Computed values

- H loss from SiH<sub>3</sub>CH<sub>3</sub>* to form SiH<sub>2</sub>CH<sub>3</sub>* and H* on the Si-terminated (111) facet of C54-type TiSi<sub>2</sub> already bearing 17.6 Ti adatoms per nm², 1.36 nm² surface supercell: optB88-vdW//rev-vdW-DF2 (remark: the same calculation in rev-vdW-DF2 missed its lab check on clean surfaces' barriers; the program warned about an electronic state) transition-state energy relative to the gas-phase reactant -2.08 eV
- reaction SiH3N(CH3)2* → N(CH3)2* + SiH3* on Ru/Si-terminated CsCl-type RuSi(110) precovered with 4.1 N(CH3)2 per nm², 0.97 nm² surface supercell: RPBE//rev-vdW-DF2 (remark: the saddle has no imaginary mode on a rigid slab; the surface itself rearranges; the layer rearranges into a higher form than its reference, and a lower one may exist; further bonds break past the saddle) transition-state energy relative to the gas-phase reactant 3.00 eV, transition-state energy relative to that on the clean surface, both referenced to the gas phase 2.77 eV
- the reaction CH3CH(CH3)OH* → CH3CH(CH2)OH* + H* on Ru(0001) precovered with 1.3 dmpd per nm², 1.59 nm² cell, dmpd: 2,4-dimethylpentadienyl: RPBE//rev-vdW-DF2 (remark: any barrier to entering the layer is left out) transition-state energy relative to the gas-phase reactant 1.26 eV
- surface reaction Si<sub>3</sub>H<sub>8</sub>* → SiH<sub>3</sub>SiHSiH<sub>3</sub>* + H* on silicon-terminated NiSi<sub>2</sub>(111) precovered with 5.2 CH<sub>2</sub>CHCH<sub>2</sub>/nm², 1.15 nm² surface supercell: rev-vdW-DF2 (remark: this method missed its lab check on clean surfaces' barriers; the layer has a lower arrangement that the search missed; the surface itself rearranges; the layer rearranges into a lower form than its reference; the search may have missed a lower arrangement of the layer; the barrier may be too low, as DFT didn't follow the whole path) transition-state energy relative to the gas-phase reactant 0.93 eV